Calculated properties

LDA+U predicts that NaAg2TiF7 (Cm) has an electron band mass of 0.72 m_e.